Computed values

At the DFT (r2SCAN) level, Fe2IrZn [P4/mmm] shows a mean Bader charge (Fe) of 0.44 e, a mean Bader charge (Ir) of -1.12 e and a mean Bader charge (Zn) of 0.24 e.